We ran HSE06 on r2SCAN geometries on a Zn atom (bonded to 4 O at 1.91 to 2.25 Å) in amorphous InGaZnO4 generated with a cooling rate of 270 K/ps (non-defective cell, melt-quench realization 7) (remark: such values missed their lab check; a learned potential made the glass) and found that its quadrupole coupling C_Q of ⁶⁷Zn is -29.1 MHz.

When a Zn atom (bonded to 4 O at 1.92 to 2.02 Å) in a-InZnO (In:Zn = 1:1) (non-defective cell, melt-quench realization 3) is calculated with HSE06 on r2SCAN geometries (remark: such values missed their lab check; a learned potential made the glass), the quadrupole coupling C_Q of ⁶⁷Zn is 22.8 MHz.

When a Zn atom (bonded to 4 O at 1.95 to 2.01 Å) in non-crystalline In–Ga–Zn oxide with [In]:[Ga]:[Zn] = 1:1:2 (non-defective cell, melt-quench realization 3) is calculated with r2SCAN meta-GGA (remark: such values missed their lab check; a learned potential made the glass), the quadrupole coupling C_Q of ⁶⁷Zn is 14.0 MHz and the field-gradient asymmetry η is 0.68.

We ran r2SCAN meta-GGA on a Zn atom (with a share of the trapped electrons; neighbours O at 1.95, 2.08 and 2.08 Å; nearest metal Ga at 2.38 Å; 2.48 Å from the defect) at interstitial H (charge -1; as a hydroxyl; nearest metals Zn at 2.4 Å, Zn at 2.5 Å, Ga at 2.5 Å, Zn at 2.8 Å and In at 3.1 Å) in non-crystalline In–Ga–Zn oxide with [In]:[Ga]:[Zn] = 1:3:2 (remark: such values missed their lab check; a learned potential made the glass; metals trap two of the electrons, and in HSE06 such forms are almost never as stable as charge +1; includes a lasting rearrangement of the glass) and found that its quadrupole coupling C_Q of ⁶⁷Zn is 35.1 MHz and its field-gradient asymmetry η is 0.13.

When a Zn atom (with a share of the trapped electrons; neighbours O at 1.87, 2.00 and 2.49 Å; nearest metal Zn at 2.48 Å; 1.58 Å from the defect) at an O vacancy holding one H (charge -1; as H on metal; the missing O was bonded to 1 In, 1 Ga and 2 Zn; nearest metals Zn at 1.6 Å, In at 1.6 Å, Zn at 2.1 Å, Zn at 2.4 Å and Ga at 2.9 Å) in amorphous In-Ga-Zn oxide (In:Ga:Zn = 1:1:4) is calculated with HSE06 on r2SCAN geometries (remark: such values missed their lab check; a learned potential made the glass; it may ionize in a larger cell; metals trap two of the electrons, and in HSE06 such forms are almost never as stable as charge +1), the quadrupole coupling C_Q of ⁶⁷Zn is 40.5 MHz and the field-gradient asymmetry η is 0.54.

When a Zn atom (neighbours O at 1.95, 2.00 and 2.01 Å; H at 1.65 Å; nearest metal Zn at 3.02 Å; 1.65 Å from the defect) at an O vacancy holding one H (charge -1; as H on metal; the missing O was bonded to 1 In, 1 Ga and 2 Zn; nearest metals In at 1.8 Å, Zn at 2.0 Å, Zn at 2.3 Å, Ga at 2.7 Å and Ga at 3.5 Å) in non-crystalline In–Ga–Zn oxide with [In]:[Ga]:[Zn] = 2:1:1 is calculated with r2SCAN meta-GGA (remark: such values missed their lab check; a learned potential made the glass; it may ionize in a larger cell; metals trap two of the electrons, and in HSE06 such forms are almost never as stable as charge +1), the quadrupole coupling C_Q of ⁶⁷Zn is 19.6 MHz and the field-gradient asymmetry η is 0.67.

When a Zn atom (bonded to 4 O at 1.93 to 2.06 Å) in a-InZnO (In:Zn = 1:3) (non-defective cell, melt-quench realization 3) is calculated with LAK on r2SCAN geometries (remark: such values missed their lab check; a learned potential made the glass), the quadrupole coupling C_Q of ⁶⁷Zn is -13.9 MHz.

When a Zn atom (bonded to 4 O; 3.98 Å from the defect) at an O vacancy holding one H (charge +1; as H on metal; the missing O was bonded to 1 In, 1 Ga and 1 Zn; nearest metals Ga at 1.6 Å, Zn at 2.0 Å, In at 2.4 Å, Zn at 3.5 Å and Zn at 3.7 Å) in amorphous In-Ga-Zn oxide (In:Ga:Zn = 2:1:2) is calculated with r2SCAN meta-GGA (remark: such values missed their lab check; a learned potential made the glass), the quadrupole coupling C_Q of ⁶⁷Zn is -22.1 MHz and the field-gradient asymmetry η is 0.37.

We ran HSE06 on r2SCAN geometries on a Zn atom (bonded to 4 O; 2.42 Å from the defect) at interstitial H (charge +1; as a hydroxyl; nearest metals Zn at 2.3 Å, Zn at 2.4 Å, In at 2.7 Å, In at 2.8 Å and Ga at 2.9 Å) in non-crystalline In–Ga–Zn oxide with [In]:[Ga]:[Zn] = 4:2:3 (remark: such values missed their lab check; a learned potential made the glass; the structure isn't a minimum in HSE06; includes a lasting rearrangement of the glass) and found that its quadrupole coupling C_Q of ⁶⁷Zn is 13.3 MHz.

When a Zn atom (bonded to 4 O; 3.32 Å from the defect) at interstitial H (charge -1; as a hydroxyl; nearest metals Zn at 2.4 Å, Zn at 2.4 Å, In at 2.6 Å, Zn at 2.7 Å and Zn at 2.7 Å) in amorphous In-Ga-Zn oxide (In:Ga:Zn = 1:3:6) is calculated with r2SCAN meta-GGA (remark: such values missed their lab check; a learned potential made the glass; metals trap two of the electrons, and in HSE06 such forms are almost never as stable as charge +1), the quadrupole coupling C_Q of ⁶⁷Zn is -17.1 MHz and the field-gradient asymmetry η is 0.67.